compound & space group & case & method & remark & result \\
\hline
NiAs-type PtSn & - & +2% uniaxial strain along [11-20], other dimensions held & PET-OMat-S (machine-learned potential) & - & strain energy Es 3.954 meV/atom; stress along the uniaxial loading direction (positive for tension) 2.921 GPa \\
Zn2SiO4 & I-42d & +3.6% uniaxial strain along [001] & PBE & - & strain energy Es 3.621 meV/atom; stress along the uniaxial loading direction (positive for tension) 2.672 GPa \\
ordered GaAs0.875P0.125 & P3m1 & -0.8% biaxial strain in the (0001) plane & PBEsol & - & strain energy Es 1.545 meV/atom; mean biaxial stress (tension positive) -1.403 GPa \\
NiAs-type SnCu & - & -4.5% uniaxial strain along [0001], other dimensions held & LDA & doubtful & strain energy Es 25.16 meV/atom \\
Pb2FeNbO6 (lead iron niobium oxide) & P4/mmm & -1.5% biaxial strain in the (100) plane & PET-OMat-S (machine-learned potential) & - & strain energy Es 5.641 meV/atom; mean biaxial stress (tension positive) -4.690 GPa \\
HfZrSe4 & C2/m & +6.75% shear strain between [010] and [001] & PET-OMat-S+D3(BJ) (machine-learned potential) & - & strain energy Es 15.71 meV/atom; shear stress σs 3.081 GPa \\
InGa3SeS3 & P3m1 & -3% uniaxial strain along [0001], other dimensions held & PBEsol+D3(BJ) & - & strain energy Es 4.596 meV/atom; stress along the uniaxial loading direction (positive for tension) -2.195 GPa \\
ordered Hf1.5Ti0.5AlC & P-3m1 & +1.5% biaxial strain in the (0001) plane, other dimensions held & PET-OMAD-S (machine-learned potential) & - & strain energy Es 6.862 meV/atom; mean biaxial stress (tension positive) 4.555 GPa \\
Pb2ZrTiO6 & I4mm & -2% biaxial strain in the (100) plane & PET-OMAD-S (machine-learned potential) & - & strain energy Es 7.020 meV/atom; mean biaxial stress (tension positive) -4.413 GPa \\
Hf3Sn3N8 (hafnium tin nitride) & R-3m & +1% biaxial strain in the (11-20) plane & PBEsol & - & strain energy Es 3.050 meV/atom; mean biaxial stress (tension positive) 3.808 GPa \\
ordered InGa0.5Al0.5Se3 & R3 & +2% uniaxial strain along [0001] & r2SCAN & - & strain energy Es 2.830 meV/atom; stress along the uniaxial loading direction (positive for tension) 1.945 GPa \\
In5AlP2As4 & Pm & -2.4% biaxial strain in the (001) plane & PET-MAD-S 1.6 (machine-learned potential) & - & strain energy Es 12.53 meV/atom; mean biaxial stress (tension positive) -3.250 GPa \\
PdAgCu2 & P4/mmm & +1.5% biaxial strain in the (001) plane & SevenNet-0 (machine-learned potential) & - & strain energy Es 1.102 meV/atom; mean biaxial stress (tension positive) 0.769 GPa \\
Pd5NiGe3 & Amm2 & +3.6% uniaxial strain along [010] & MACE-MPA-0 (machine-learned potential) & - & strain energy Es 5.408 meV/atom; stress along the uniaxial loading direction (positive for tension) 2.922 GPa \\
ordered ZnS0.5Se0.5 & P3m1 & +1.5% uniaxial strain along [11-20] & PBE & - & strain energy Es 1.040 meV/atom; stress along the uniaxial loading direction (positive for tension) 1.164 GPa \\
Li4TaBiNb2O12 & R3 & +3% uniaxial strain along [0001], other dimensions held & optB88-vdW & doubtful: it includes the strain energy of another functional's geometry & strain energy Es 1.310 meV/atom \\
monoclinic WO3 & P21/c & +3.6% shear strain between [100] and [010] & PET-MAD-S 1.6 (machine-learned potential) & - & strain energy Es 2.207 meV/atom; shear stress σs 1.585 GPa \\
BiSb3Se2Te4 & Cm & +2.25% uniaxial strain along [010] & PET-MAD-S 1.6+D3(BJ) (machine-learned potential) & - & strain energy Es 2.209 meV/atom; stress along the uniaxial loading direction (positive for tension) 0.987 GPa \\
Sn & Fm-3m & +2.4% uniaxial strain along [111] & LDA & doubtful: the k-mesh, or the interpolation on it, may be too coarse & strain energy Es -2.432 meV/atom; stress along the uniaxial loading direction (positive for tension) -0.152 GPa \\
In-Au-Sn compound In3AuSn & Cm & +2.4% biaxial strain in the (001) plane & PET-MAD-S 1.6 (machine-learned potential) & - & strain energy Es 4.749 meV/atom; mean biaxial stress (tension positive) 1.272 GPa \\
Si3GeSn2 & Imm2 & +1% biaxial strain in the (001) plane & PBEsol & - & strain energy Es 1.658 meV/atom; mean biaxial stress (tension positive) 1.096 GPa \\
rutile GeO2 & P4_2/mnm & +3% biaxial strain in the (001) plane & PET-OMAD-S (machine-learned potential) & - & strain energy Es 16.75 meV/atom; mean biaxial stress (tension positive) 8.666 GPa \\
SbNbTe4 & - & atomically thin sheet, +3% uniaxial strain in its plane, at right angles to a shortest lattice vector, other dimensions held & PBEsol & doubtful & strain energy Es 4.156 meV/atom \\
CdMnSSe & R3m & +1% biaxial strain in the (0001) plane & SevenNet-0 (machine-learned potential) & - & strain energy Es 1.582 meV/atom; mean biaxial stress (tension positive) 1.227 GPa \\
CdMgCl4 & - & sheet, +3.2% biaxial strain in its plane & RPBE & - & strain energy Es 10.16 meV/atom; average in-plane stress (tensile positive) 1.103 N/m \\
ordered BaZr0.5Ti0.5O3 & P4/mmm & -0.5% biaxial strain in the (100) plane & PET-MAD-S 1.6 (machine-learned potential) & - & strain energy Es 0.765 meV/atom; mean biaxial stress (tension positive) -1.782 GPa \\
LaScBr4Cl2 & Pm & +1.5% uniaxial strain along [001], other dimensions held & r2SCAN & - & strain energy Es 0.225 meV/atom; stress along the uniaxial loading direction (positive for tension) 0.143 GPa \\
Ni-Ag-Al compound NiAg2Al5 & Pmm2 & -2.4% biaxial strain in the (001) plane & EAM (force field) & doubtful: it relaxed to a cell whose proportions differ from the given one's by over 8% & strain energy Es 8.507 meV/atom; mean biaxial stress (tension positive) -3.112 GPa \\
CaAgAs (calcium silver arsenide) & P6_3/mmc & +2% uniaxial strain along [11-20] & SevenNet-l3i5 (machine-learned potential) & - & strain energy Es 1.957 meV/atom; stress along the uniaxial loading direction (positive for tension) 1.377 GPa \\
ordered In0.5Ga0.5P & P3m1 & +2.4% biaxial strain in the (0001) plane, other dimensions held & PET-MAD-S 1.6 (machine-learned potential) & - & strain energy Es 13.54 meV/atom; mean biaxial stress (tension positive) 3.741 GPa \\
Si2C3 & I-4m2 & +5.4% shear strain between [110] and [001] & GFN1-xTB (tight binding) & - & strain energy Es 18.04 meV/atom; shear stress σs 10.66 GPa \\
ordered MoSe1.5Te0.5 & P3m1 & +1.5% biaxial strain in the (0001) plane, other dimensions held & PET-OMat-S+D3(BJ) (machine-learned potential) & - & strain energy Es 5.998 meV/atom; mean biaxial stress (tension positive) 2.990 GPa \\